DFT results

With r²SCAN, we obtain for ZrNbNiSi2 (C2/m) a bare plasma frequency ω_pl of 3.09 eV, an rms electron group velocity at E_F of 3.38 ×10⁵ m/s, a ρ·λ of 18.5 ×10⁻¹⁶ Ω m², a minimum unscreened plasma frequency of 2.99 eV, a highest plasma frequency ω_p in any direction of 3.22 eV and a product of bulk resistivity and mean free path (ρ_0λ) along the optimal axis of 17.6 ×10⁻¹⁶ Ω m².
With r²SCAN, we obtain for NbV₂Mo₆ (P1̄, no. 2) a bare plasma frequency ω_pl of 6.69 eV, an rms electron group velocity at E_F of 7.00 ×10⁵ m/s, a ρ·λ of 8.18 ×10⁻¹⁶ Ω m², a minimum unscreened plasma frequency of 6.15 eV, a highest plasma frequency ω_p in any direction of 7.31 eV and a product of bulk resistivity and mean free path (ρ_0λ) along the optimal axis of 6.95 ×10⁻¹⁶ Ω m².
With r²SCAN, we obtain for Pd4SnSb3 (Imm2) a bare plasma frequency ω_pl of 5.78 eV, an rms electron group velocity at E_F of 8.51 ×10⁵ m/s, a ρ·λ of 13.2 ×10⁻¹⁶ Ω m², a minimum unscreened plasma frequency of 5.31 eV, a highest plasma frequency ω_p in any direction of 6.14 eV and a product of bulk resistivity and mean free path (ρ_0λ) along the optimal axis of 11.8 ×10⁻¹⁶ Ω m².
With r²SCAN, we obtain for TaMo₃BeB₃ (Amm2, no. 38) a bare plasma frequency ω_pl of 5.26 eV, an rms electron group velocity at E_F of 5.19 ×10⁵ m/s, a ρ·λ of 10.0 ×10⁻¹⁶ Ω m², a minimum unscreened plasma frequency of 4.71 eV, a highest plasma frequency ω_p in any direction of 5.64 eV and a product of bulk resistivity and mean free path (ρ_0λ) along the optimal axis of 8.36 ×10⁻¹⁶ Ω m².